Simulation summary

| Crystal | Case | Functional | Remark | Energy of the +4/+2 transition level relative to the valence-band edge of InAs [eV] | Energy of the +2/0 transition level relative to the valence-band edge of InAs [eV] |
|---|---|---|---|---|---|
| In_As close to the HfO2–InAs(001) interface, InAs In-terminated | 1.1 Å into the InAs from interface 2, the lower cation-terminated (001) face of InAs against HfO2, at a site bonded to 4 In | HISS | one site in one model; includes a wider rearrangement of the stack; not converged with the cell's size; the same calculation in HSE06 missed its lab check | 0.53 | 0.42 |